Tl₂TeSe₃ (C2/c) by r2SCAN+rVV10 => electrons per atom (filled shells, Tl 6s) 1.9, band centre from the Fermi level (filled shells, Tl 6s) -4.70 eV, electrons per atom (filled shells, Tl 6p) 1.1, electrons per atom (filled shells, Te 5s) 1.9, band centre from the Fermi level (filled shells, Te 5s) -11.99 eV, electrons per atom (filled shells, Te 5p) 3.3
KCoCrF₆ (P1̄) by r2SCAN+U => electrons per atom (filled shells, K 3p) 6.0, band centre from the valence band top (filled shells, K 3p) -12.63 eV, electrons per atom (filled shells, Co 3d) 7.1, band centre from the valence band top (filled shells, Co 3d) -2.17 eV, electrons per atom (filled shells, Cr 3d) 3.8, band centre from the valence band top (filled shells, Cr 3d) -2.75 eV